Simulation summary

an isolated pair of neutral P and Tl atoms, lowest electronic state found
functional: scalar-relativistic r²SCAN
highest occupied orbital energy (0.25 Å apart): -2.63 eV
highest occupied orbital energy (0.3 Å apart): -3.55 eV
highest occupied orbital energy (0.35 Å apart): -3.19 eV
highest occupied orbital energy (0.4 Å apart): -1.64 eV
highest occupied orbital energy (0.45 Å apart): -2.39 eV
highest occupied orbital energy (0.5 Å apart): -2.40 eV

one Zn interstitial in FSG (SiOF) with 7% F, mean over cells' lowest sites
functional: DFT-r2SCAN
remark: not checked against measurements; the glass is a bond-switching model
transition level above valence band (+2/+1): 2.36 eV
transition level above valence band (+1/0): 2.51 eV

isolated neutral Ta–Pt atom pair, lowest electronic state found
functional: scalar-relativistic r²SCAN
highest occupied orbital energy (0.45 Å apart): -3.62 eV
highest occupied orbital energy (0.5 Å apart): -2.93 eV
highest occupied orbital energy (0.6 Å apart): -4.02 eV
highest occupied orbital energy (0.7 Å apart): -4.06 eV
highest occupied orbital energy (0.8 Å apart): -4.60 eV
highest occupied orbital energy (0.9 Å apart): -4.58 eV

an O vacancy in amorphous In-Ga-Zn oxide (In:Ga:Zn = 2:1:2), 161-atom sample no. 6, Fermi level at the conduction band minimum, against ½O2
functional: DFT-r2SCAN
remark: a learned potential made the glass; not checked against measurements
formation energy at the most stable site (charge +2): 1.39 eV
formation energy at the most stable site (charge 0): 2.59 eV

CF3Cl⁺ → Cl⁺ + CF3 in the gas phase
functional: ωB97M-V//ωB97X-D3(BJ)
remark: not checked against measurements
dissociation energy at 0 K: 4.50 eV

low-density a-InGaZnO4 (4.75 g/cm³) with interstitial H, 168-atom sample no. 5
functional: r²SCAN + transition-state theory
remark: a learned potential made the glass; not checked against measurements
ratio of the proton's diffusivity to the deuteron's (at 100 °C): 1.8
ratio of the proton's diffusivity to the deuteron's (at 200 °C): 1.7
ratio of the proton's diffusivity to the deuteron's (at 300 °C): 1.6
ratio of the proton's diffusivity to the deuteron's (at 400 °C): 1.6

low quartz (silica), B incorporated on the Si sublattice next to an interstitial H atom (B_Si–H_i), charge +1, spin 1/2, about C1 symmetry, nucleus: Si with 4 O at 1.60 to 1.65 Å, 3.39 Å from the atom with the most spin
functional: DD-PBE0 on HSE06 geometries
remark: HSE06, which gave the structure, may spread the hole too far; the isotropic part lacks core polarization
isotropic ²⁹Si hyperfine coupling a: 9.69 MHz
axial ²⁹Si hyperfine coupling b (A∥ = a + 2b): -0.34 MHz

YAu2 intermetallic in I4/mmm, No. 139, r2SCAN structure
functional: HSE06 + Boltzmann transport with a constant mean free path
remark: not checked against measurements
transverse orbital magnetoresistance Δρ/ρ (averaged over three axes, with field times mean free path at 100 T nm): 0.43 %
transverse orbital magnetoresistance Δρ/ρ (averaged over three axes, with field times mean free path at 1000 T nm): 20 %
longitudinal orbital magnetoresistance Δρ/ρ (averaged over three axes, with field times mean free path at 100 T nm): 0.24 %
longitudinal orbital magnetoresistance Δρ/ρ (averaged over three axes, with field times mean free path at 1000 T nm): 11 %

Br-loss channel forming PtBr(CO)2⁻ in DEA to gaseous PtBr2(CO)2
functional: r²SCAN-D4//ωB97X-D3(BJ)
remark: not checked against measurements
thermochemical threshold energy at 0 K: -0.32 eV

diamond cubic Si in Fd-3m, S on Si's site next to Se on Si's site, charge 0, atom: Si with 1 S at 2.30 Å and 3 Si at 2.33 to 2.35 Å, 2.3 Å from the defect
functional: PBEsol ΔSCF on r²SCAN geometries
remark: such values missed their lab check; one k-point can split like atoms by about 0.3 eV; the frozen core may make Si's shifts 10 to 20% too large; less sure, as charge may have moved towards the hole
core-level Si 2p binding-energy shift (relative to the perfect crystal): 0.35 eV

gaseous SiEt3, name: triethylsilicon
functional: ωB97X-D3(BJ)
Si-C distance (center to ligand): 1.889 Å
smallest C-Si-C angle: 109 degrees
largest C-Si-C angle: 110 degrees

surface reaction CCN(ads) → CN(ads) + C(ads) on Ru/Si-terminated, CsCl-structured RuSi(110)
functional: rev-vdW-DF2
remark: not checked against measurements
reaction energy (each species adsorbed separately): 0.26 eV

Σ11 (113)[1-10] symmetric tilt grain boundary in rock-salt MgO
functional: DFT-HSE06
remark: not checked against measurements
work of separation: 1.54 J/m²

wurtzite aluminum nitride, C incorporated on the N sublattice next to a N vacancy (CN–VN), charge -1, spin 1/2, about Cs symmetry, nucleus: N with 4 Al at 1.87 to 1.90 Å, 1.9 Å from the atom with the most spin, mean of 2 alike
functional: PBEsol on HSE06 geometries
isotropic ¹⁴N hyperfine coupling a: 14.3 MHz
axial ¹⁴N hyperfine coupling b (A∥ = a + 2b): 1.42 MHz
quadrupole coupling eQVzz/h of ¹⁴N: -0.14 MHz
net spin on the atom (in its Voronoi cell): 0.034 electrons

aqueous conversion of [Pb(C5H7O2)(H2O)3]⁺ (roughly square pyramidal, singlet, ligand bound by 2 carbonyl O) to [Pb(C5H7O2)]⁺ (bent, singlet, ligand bound by 2 carbonyl O), balanced by liquid water; ligand, in any protonation state: acetylacetonate
functional: PBE0-D3(BJ)/SMD//B3LYP-D4 with no outer waters
remark: not checked against measurements
standard Gibbs energy change at 25 °C: 5.2 kJ/mol

the aqueous cleavage of the Si-O bond of SiF2-O in the ring SiF2O(SiH2O) (a cluster model of strained SiO2) by HF, 3 further explicit waters, etchant at 1 mol/L, associative path
functional: ωB97M-V/C-PCM//B3LYP-D4
remark: this method missed its lab check; no saddle was found, so a constrained structure stands in for it
Gibbs energy of the first transition state relative to the separated reactants (Si-O forms and 2 H transfers, 25 °C): 33.7 kJ/mol

ZrO2 with niobium on 12.5% of its cation sites and charge-compensating vacancies on 3.12% of its cation sites, in the polar orthorhombic Pca2_1 phase, stress-free, one quasi-random Zr27Nb4O64 cell, uniform polarization reversal through the tetragonal structure
functional: r²SCAN+rVV10
remark: not checked against measurements; the tetragonal structure is distorted
switching barrier: 41.8 meV per formula unit
energy of the reversed state relative to the start, with the dopants left in place: 4.9 meV per formula unit
spontaneous polarization (half the charge switched along c): 54.8 μC/cm²

polar orthorhombic (Pca21) Hf0.5Zr0.5O2 with Ce on 6.25% of the cation sites, (111) film at +1% biaxial strain, one quasi-random Hf15Zr15Ce2O64 cell
functional: r²SCAN+rVV10
effective coordination number of Ce: 6.7
mean bond length of Ce: 2.269 Å
effective coordination number of Hf: 6.7
mean bond length of Hf: 2.142 Å
effective coordination number of Zr: 6.7
mean bond length of Zr: 2.153 Å

substrate-free ZrO2 film 6 cation layers thick, cut parallel to the (100) plane of the antipolar Pbca crystal, indexed on a 10.1 × 5.3 × 5.1 Å cell, with 1 × (O replaced by 2 F) on each face per 27 Å² cell
functional: HSE06 on r²SCAN+rVV10 geometries
remark: not checked against measurements
surface energy (mean of both faces, relative to the crystal and free HF and H2O at 0 K): 0.3 J/m²
energy relative to the bulk monoclinic (P21/c) phase and free HF and H2O at 0 K: 139.4 meV per cation
energy of the crystal that it was cut from relative to the bulk monoclinic (P21/c) phase: 55.1 meV per cation
energy change from the bare film (per O replaced by 2 F, taking up HF and giving off H2O, negative if favorable): -2.420 eV
magnitude of the difference between its faces' vacuum levels: 0.00 eV
change in ionisation energy from the bare film (from the bulk band edge, mean of both faces): 1.32 eV

single Ru adatom on In-substituted Ta(110) (In in 1/4 of the top layer)
functional: RPBE
remark: the same calculation in r2SCAN+rVV10 missed its lab check on metal adatoms; the added element's arrangement is assumed
adsorption energy from the free atom (negative if bound): -5.980 eV

Mo in Im-3m, Pb on Mo's site at the top of the slip by 1/2[1-11] on (110)
functional: PBEsol on r²SCAN geometries
remark: not checked against measurements
segregation energy (on the site nearest the fault plane, negative if bound): -0.939 eV

a-InGaZnO (In:Ga:Zn = 2:1:1), O atom (bonded to 3 In and 1 Zn; 3.16 Å from the defect) at an O vacancy holding one H (charge +1; as H on metal; the missing O was bonded to 1 In and 2 Ga; nearest metals Ga at 1.8 Å, In at 2.0 Å, Ga at 2.7 Å, Zn at 3.2 Å and In at 3.3 Å)
functional: DFT-r2SCAN
remark: not checked against measurements; a learned potential made the glass; without the cell's charged background, about 0.2 eV higher per unit of positive charge; with the core hole its sign may differ
initial-state O 1s binding-energy shift (relative to its element's mean in the defect-free film): 0.12 eV
initial-state O 1s binding-energy shift (relative to the same atom without the defect): -0.02 eV

attack of HF2⁻, accompanied by NH4⁺, that cleaves the Si–Ge bond of SiH2(GeH3)-GeH3 (a molecular model of SiGe) in water, 3 further explicit waters, etchant at 1 mol/L, its parts already together, associative path
functional: r²SCAN-D4/SMD//B3LYP-D4
remark: this method missed its lab check; the change with temperature is unreliable; rough, as its top isn't a saddle; ωB97M-V's barriers for Ge and SiGe are far above those from measured etch rates
log10 of the Eyring rate per bond in s⁻¹ (80 °C, 1 mol/L of preassociated etchant): -1.3

the reaction Co(Cp)* → Co* + (Cp)* on Al/Co-terminated CoAl(110)
functional: optB88-vdW//rev-vdW-DF2
remark: the same calculation in rev-vdW-DF2 missed its lab check; a much lower path may exist; DFT didn't follow the whole path
activation barrier from the adsorbed reactant: 1.39 eV

polar orthorhombic (Pca21) ZrO2 with Y on 3.12% of the cation sites and Ta on 3.12% of the cation sites, stress-free, one quasi-random Zr30YTaO64 cell, uniform polarization reversal through the tetragonal structure
functional: DFT (LDA)
remark: not checked against measurements
switching barrier: 36.3 meV per formula unit
energy of the reversed state relative to the start, with the dopants left in place: -1.7 meV per formula unit
spontaneous polarization (half the charge switched along c): 56.1 μC/cm²

interstitial H in non-crystalline In-Ga oxide of metal ratio In:Ga = 2:1, charge -1, with H bonded to Ga at 1.54 Å, and 2.46 Å from the nearest O
functional: DFT-r2SCAN
remark: a learned potential made the glass; this method's wavenumbers just missed their lab check
highest harmonic wavenumber of H: 2038 cm-1
Bader charge of H: -0.36 e

acetylacetone (enol) adsorbed on bare wurtzite ZnO(10-10), coverage 0.75 per nm², reacted: split into C5H7O2 (on Zn) and H (on O), 1 O-H bond opened
functional: RPBE-D3//r²SCAN+rVV10
remark: other products may be lower
reactive adsorption energy from the gas (negative if exothermic): -2.19 eV

a-InGaZnO (In:Ga:Zn = 1:2:1), In atom (bonded to 6 O; 3.84 Å from the defect) at an O vacancy holding one H (charge -1; as H on metal; the missing O was bonded to 1 In, 2 Ga and 1 Zn; nearest metals Ga at 1.8 Å, In at 2.0 Å, In at 2.2 Å, Zn at 2.5 Å and In at 3.2 Å)
functional: DFT-r2SCAN
remark: such values missed their lab check, which had only other elements; a learned potential made the glass; the structure isn't a minimum in HSE06; metals trap two of the electrons, and in HSE06 such forms are almost never as stable as charge +1
quadrupole coupling C_Q of ¹¹⁵In: 126 MHz
field-gradient asymmetry η: 0.49

wz-ZnO with Ga and compensating vacancies on 8.33% and 4.17% of the cation lattice sites, respectively, stress-free, one quasi-random Zn42Ga4O48 cell
functional: DFT-HSE06
remark: this method missed its lab check
calculated band gap (counting any defect levels): 2.3 eV

CH3NHCCH2* → CH2CNHCH2* + H* on Ni(111)
functional: rev-vdW-DF2
remark: this method missed its lab check
activation barrier from the adsorbed reactant: 0.84 eV

Pca2₁ HfO2 with 3.12% Mg on cation sites, compensated by vacancies on 1.56% of O sites, (001) film at +1% biaxial strain, one quasi-random Hf31MgO63 cell
functional: DFT-r2SCAN
remark: not checked against measurements
lattice constant a: 5.291 Å
lattice constant b: 5.078 Å
lattice constant c: 5.042 Å

YPt2B in P6222, r2SCAN structure
functional: DFT-PBEsol
ballistic conductance per area (across the (0001) plane): 0.144 ×10¹⁵ S/m²
ballistic conductance per area (across the (10-10) plane): 0.0970 ×10¹⁵ S/m²
ballistic conductance per area (across the (11-20) plane): 0.0970 ×10¹⁵ S/m²
ballistic conductance per area (across the (10-11) plane): 0.115 ×10¹⁵ S/m²